{"compound": "RuNiGaMg", "space_group": "Pmmm", "method": "HSE06", "bulk elastic modulus [GPa]": 158}
{"compound": "Th2N2Se", "space_group": "P-3m1", "system": "+1% uniaxial strain along [1-100]", "method": "PBEsol+SOC", "volume per atom [Å^3/atom]": 20}
{"compound": "Cs3Rb5S4", "space_group": "Pm, monoclinic", "method": "LDA", "volume per atom [Å^3/atom]": 34}
{"compound": "Ca2Pd", "space_group": "I4/mcm, tetragonal", "method": "PET-OMat-S (machine-learned potential)", "polycrystalline shear modulus in the Voigt-Reuss-Hill approximation [GPa]": 18.68, "Hill Young's modulus EH [GPa]": 47.78, "c11 [GPa]": 67.76, "c12 [GPa]": 26.29, "c13 [GPa]": 20.46, "c33 [GPa]": 56.63}
{"compound": "Ta4CN3", "space_group": "Pmm2, orthorhombic", "method": "PBEsol", "mean density of states in a window of roughly ±0.2 eV centred on EF [states/eV per atom]": 0.400, "polycrystalline shear modulus in the Voigt-Reuss-Hill approximation [GPa]": 231.1, "Hill Young's modulus EH [GPa]": 567.1, "Poisson's ratio νH in the Hill approximation": 0.227, "longitudinal wave velocity of the polycrystalline aggregate [km s⁻¹]": 6.607, "aggregate shear-wave velocity VS [km s⁻¹]": 3.926}
{"compound": "In4GaN4Sb", "space_group": "R3m", "method": "r²SCAN", "formation enthalpy [eV atom⁻¹]": -0.1}
{"compound": "MgAg2SnS4", "space_group": "I-4, tetragonal", "method": "r²SCAN", "reciprocal of the direction-averaged inverse hole effective mass [m_0]": 0.579, "polycrystalline shear modulus in the Voigt-Reuss-Hill approximation [GPa]": 14.94, "Hill Young's modulus EH [GPa]": 41.23, "c11 [GPa]": 69.04, "c12 [GPa]": 51.87}
{"compound": "Hf2Al", "space_group": "I4/mcm, tetragonal", "method": "PBEsol", "remark": "without LO-TO splitting", "highest phonon wavenumber at q = 0 (without LO–TO splitting) [cm⁻¹]": 424}
{"compound": "TiSiC2", "space_group": "P3m1, trigonal", "system": "at 6 GPa", "method": "GLLB-SC", "theoretical min. direct gap [eV]": 2.048}
{"compound": "Ni5Ag", "space_group": "P4/mmm, tetragonal", "method": "PET-OMat-S (machine-learned potential)", "c44 [GPa]": 93.48, "Poisson's ratio νH in the Hill approximation": 0.326, "longitudinal wave velocity of the polycrystalline aggregate [km s⁻¹]": 5.317, "aggregate shear-wave velocity VS [km s⁻¹]": 2.702, "Debye temperature derived from elastic moduli [K]": 394.7}
{"compound": "Ag2Pb2S3", "space_group": "C2/m", "method": "PBEsol", "lowest zone-centre optic mode frequency (negative when imaginary) [cm⁻¹]": -32.16}
{"compound": "TiNb3Pd8", "space_group": "Immm, orthorhombic", "method": "r²SCAN", "volume per atom [Å^3/atom]": 16}
{"compound": "Zr2TiRh3", "space_group": "P4/mmm, tetragonal", "method": "r²SCAN", "volume per atom [Å^3/atom]": 17}
{"compound": "Nb2CdC", "space_group": "P63/mmc, hexagonal", "method": "HSE06", "volume per atom [Å^3/atom]": 16}
{"compound": "γ-InSe", "space_group": "R3m, rhombohedral", "method": "r²SCAN+D3(BJ)", "volume per atom [Å^3/atom]": 30}
{"compound": "HfZr3In2", "space_group": "P-3m1, trigonal", "method": "HSEsol", "volume per atom [Å^3/atom]": 22}
{"compound": "Cu2InAlS4", "space_group": "I-42m", "system": "-3% uniaxial strain along [001]", "method": "HSE06", "lowest zone-centre optic mode frequency (negative when imaginary) [cm⁻¹]": 74.28}
{"compound": "ReNi5", "space_group": "P-62m, hexagonal", "method": "PET-OMat-S (machine-learned potential)", "c44 [GPa]": 66.32, "Poisson's ratio νH in the Hill approximation": 0.330, "longitudinal wave velocity of the polycrystalline aggregate [km s⁻¹]": 5.509, "aggregate shear-wave velocity VS [km s⁻¹]": 2.777, "Debye temperature derived from elastic moduli [K]": 412.1}
{"compound": "HfTaNi4Si4", "space_group": "Cmmm, orthorhombic", "method": "MS0", "volume per atom [Å^3/atom]": 13}
{"compound": "RuCo2Ag", "space_group": "P3m1, trigonal", "system": "at 3 GPa", "method": "PBEsol", "lowest zone-centre optic mode frequency (negative when imaginary) [cm⁻¹]": 71.05}
{"compound": "PtNi5Sn2", "space_group": "I4/mmm, tetragonal", "method": "r²SCAN", "remark": "doubtful", "phonon-limited in-plane resistivity ρab at 300 K [μΩ·cm]": 35.30, "ρph(300 K) along c [μΩ·cm]": 33.33, "electron-phonon interaction constant lambda": 0.098, "electronic mean free path ℓ at 300 K [nm]": 10.58}
{"compound": "MgYAu2Cd2", "space_group": "P-3m1, trigonal", "system": "+1% biaxial strain in the (0001) plane", "method": "HSE06", "theoretical E_gap [eV]": 0.0}
{"compound": "AlGa3S4Te2", "space_group": "Cm, monoclinic", "method": "PBEsol", "aggregate shear-wave velocity VS [km s⁻¹]": 2.200, "Debye temperature derived from elastic moduli [K]": 247.1}
{"compound": "Ba2Cu3O5", "space_group": "Cmmm", "method": "LDA", "formation enthalpy [eV atom⁻¹]": -1.7}